* SnSi₄Ge₅ in Imm2, neutral tin-on-germanium antisite defect (SnGe) (site 2 of 5), 30-atom cell: r2SCAN average displacement of first-nearest-neighbor atoms away from the defect site 0.128 Å, maximum atomic displacement in the host lattice 0.130 Å
* Ba₃FeTa₂O₉ in P3̄m1, neutral missing oxygen atom (VO) (next to 1 Fe and 1 Ta), 30-atom cell: r2SCAN average displacement of first-nearest-neighbor atoms away from the defect site 0.015 Å, maximum atomic displacement in the host lattice 0.091 Å
* YZrZn in Cmcm, neutral missing zinc atom (VZn), 36-atom cell: r2SCAN average displacement of first-nearest-neighbor atoms away from the defect site 0.001 Å, maximum atomic displacement in the host lattice 0.148 Å
* platinum sesquisulfide (Pt₂S₃) in R3̄m, neutral missing sulfur atom (VS) (site 3 of 3), 40-atom cell: r2SCAN+rVV10 average displacement of first-nearest-neighbor atoms away from the defect site 0.039 Å, maximum atomic displacement in the host lattice 0.354 Å
* Nb₂Ru₃In in P4/mmm, neutral ruthenium-on-indium antisite defect (RuIn), 24-atom cell: r2SCAN average displacement of first-nearest-neighbor atoms away from the defect site -0.009 Å, maximum atomic displacement in the host lattice 0.220 Å
* Cs₂V₅O₁₃ in I4mm, neutral missing oxygen atom (Va_O) (site 4 of 4), 40-atom cell: r2SCAN average displacement of first-nearest-neighbor atoms away from the defect site -0.226 Å, maximum atomic displacement in the host lattice 0.487 Å
* Ti6InBi in Amm2, neutral Bi vacancy, 32-atom cell: r2SCAN average displacement of first-nearest-neighbor atoms away from the defect site -0.045 Å, maximum atomic displacement in the host lattice 0.080 Å
* Sc4AsTe4 in C2/m, neutral Te vacancy (4-fold site), 27-atom cell: r2SCAN average displacement of first-nearest-neighbor atoms away from the defect site 0.156 Å, maximum atomic displacement in the host lattice 0.239 Å
* Ti₄Ru₅Si in P4/mmm, neutral silicon-on-ruthenium antisite defect (SiRu) (site 3 of 3), 40-atom cell: r2SCAN (remark: doubtful: the result may have an error that comes from the set-up or the analysis) average displacement of first-nearest-neighbor atoms away from the defect site 0.010 Å
* YOs₃B₂ in P6/mmm, neutral osmium-on-yttrium antisite defect (OsY), 36-atom cell: r2SCAN average displacement of first-nearest-neighbor atoms away from the defect site -0.071 Å, maximum atomic displacement in the host lattice 0.146 Å
* Ti₃N in R3̄c, neutral missing titanium atom (VTi), 32-atom cell: r2SCAN average displacement of first-nearest-neighbor atoms away from the defect site -0.005 Å, maximum atomic displacement in the host lattice 0.125 Å
* Mg6La2Si3 in P31m, neutral Mg vacancy (7-fold site), 66-atom cell: r2SCAN average displacement of first-nearest-neighbor atoms away from the defect site -0.046 Å, maximum atomic displacement in the host lattice 0.132 Å
* LiScRhSb in F-43m, neutral Sb vacancy, 64-atom cell: r2SCAN average displacement of first-nearest-neighbor atoms away from the defect site -0.491 Å, maximum atomic displacement in the host lattice 1.067 Å
* CaCu₂Bi₂O₄Se₂ in I4/mmm, neutral missing bismuth atom (VBi), 33-atom cell: r2SCAN+D3(BJ) average displacement of first-nearest-neighbor atoms away from the defect site 0.166 Å, maximum atomic displacement in the host lattice 0.170 Å
* Rh₂Pt in P3̄m1, neutral platinum-on-rhodium antisite defect (PtRh), 27-atom cell: r2SCAN average displacement of first-nearest-neighbor atoms away from the defect site 0.018 Å, maximum atomic displacement in the host lattice 0.021 Å
* Ti2MoAl in P4/mmm, neutral Al-on-Ti antisite, 32-atom cell: r2SCAN average displacement of first-nearest-neighbor atoms away from the defect site -0.003 Å, maximum atomic displacement in the host lattice 0.038 Å
* PtAu in P4/nmm, neutral platinum-on-gold antisite defect (PtAu), 36-atom cell: r2SCAN average displacement of first-nearest-neighbor atoms away from the defect site -0.015 Å, maximum atomic displacement in the host lattice 0.029 Å
* Hf₅Te₈ in C2/m, neutral missing hafnium atom (VHf) (site 1 of 3), 26-atom cell: r2SCAN average displacement of first-nearest-neighbor atoms away from the defect site -0.040 Å, maximum atomic displacement in the host lattice 0.136 Å
* MgCd5Se2Te4 in P3m1, neutral Cd vacancy (site 5 of 5), 36-atom cell: r2SCAN average displacement of first-nearest-neighbor atoms away from the defect site -0.014 Å, maximum atomic displacement in the host lattice 0.159 Å
* Rb₂KTlBr₄ in P2/m, neutral missing rubidium atom (VRb) (site 1 of 2), 32-atom cell: r2SCAN average displacement of first-nearest-neighbor atoms away from the defect site 0.254 Å, maximum atomic displacement in the host lattice 0.344 Å
* HfNbCN in P3m1, neutral Hf vacancy (next to 6 N), 32-atom cell: r2SCAN average displacement of first-nearest-neighbor atoms away from the defect site 0.105 Å, maximum atomic displacement in the host lattice 0.112 Å
* VW₃N₄ in Pmm2, neutral missing nitrogen atom (Va_N) (next to 2 V and 4 W), 32-atom cell: r2SCAN average displacement of first-nearest-neighbor atoms away from the defect site -0.004 Å, maximum atomic displacement in the host lattice 0.049 Å
* GdCo₃Ga₂ in P6/mmm, neutral missing gallium atom (VGa), 36-atom cell: PBEsol average displacement of first-nearest-neighbor atoms away from the defect site -0.077 Å, maximum atomic displacement in the host lattice 0.112 Å
* RuCu2Al3 in P4/mmm, neutral Al vacancy (8-fold site), 24-atom cell: r2SCAN average displacement of first-nearest-neighbor atoms away from the defect site -0.111 Å, maximum atomic displacement in the host lattice 0.112 Å
* In₂Al₂NP₃ in Pmm2, neutral indium-on-aluminum antisite defect (InAl), 32-atom cell: r2SCAN average displacement of first-nearest-neighbor atoms away from the defect site 0.175 Å, maximum atomic displacement in the host lattice 0.188 Å
* Ga₄Al₃As₆Sb in Cm, neutral arsenic-on-aluminum antisite defect (AsAl) (site 1 of 3), 56-atom cell: r2SCAN average displacement of first-nearest-neighbor atoms away from the defect site 0.121 Å, maximum atomic displacement in the host lattice 0.127 Å
* Pt5SSe9 in P3m1, neutral Se vacancy (site 9 of 9), 60-atom cell: r2SCAN+D3(BJ) average displacement of first-nearest-neighbor atoms away from the defect site 0.034 Å, maximum atomic displacement in the host lattice 0.092 Å
* TiTaSi₄ in F222, neutral titanium-on-silicon antisite defect (TiSi) (10-fold site), 36-atom cell: r2SCAN average displacement of first-nearest-neighbor atoms away from the defect site 0.023 Å, maximum atomic displacement in the host lattice 0.101 Å
* AgHg₂I₅ in P1, neutral mercury-on-silver antisite defect (HgAg), 32-atom cell: PBEsol average displacement of first-nearest-neighbor atoms away from the defect site 0.134 Å, maximum atomic displacement in the host lattice 0.585 Å
* K₃NiO₂ in P4₁2₁2, neutral missing potassium atom (VK) (4-fold site), 24-atom cell: r2SCAN average displacement of first-nearest-neighbor atoms away from the defect site 0.224 Å, maximum atomic displacement in the host lattice 0.760 Å
* Pt₉Pd₂Zn in P4/mmm, neutral missing platinum atom (VPt) (site 3 of 4), 48-atom cell: r2SCAN average displacement of first-nearest-neighbor atoms away from the defect site -0.056 Å, maximum atomic displacement in the host lattice 0.100 Å
* VPt₃Te₈ in P3̄m1, neutral missing tellurium atom (Va_Te) (site 1 of 4), 36-atom cell: rVV10 average displacement of first-nearest-neighbor atoms away from the defect site 0.277 Å, maximum atomic displacement in the host lattice 0.295 Å